* β-Si3N4 (0001) facet functionalized with NH2 at 6.0/nm² and NH at 6.0/nm², N atom (in C4H15HfN4; bonded to 2 H and N; accepting an H bond from N) of the adsorbed product of the step N-Hf(NMe2)3* + N2H4 → N-Hf(NMe2)2(NHNH2)* + HNMe2 (earlier: Hf(NMe2)4 binds at N-H and loses NMe2 as HNMe2), θ = 0.67 nm⁻²: PBEsol ΔSCF on r2SCAN+rVV10 geometries (remark: its lab check passed, but had no case like this; the product may have lower forms) core-level N 1s binding energy (from the vacuum level of the adsorbate-free surface, calibrated to one measured line) 403.80 eV, core-level N 1s binding-energy shift (relative to the substrate's own line) 3.25 eV
* isolated slab with 5 metal-atom layers built from bulk ferroelectric Pca21 HfO2 in the (111) orientation, P ∥ c, 3 NH3(ads) per face, 45 Å² cell: LDA on r2SCAN+rVV10 geometries (remark: not checked against measurements; sensitive to the arrangement of H) vacuum level at the polarization's positive face minus that at its negative face -1.42 eV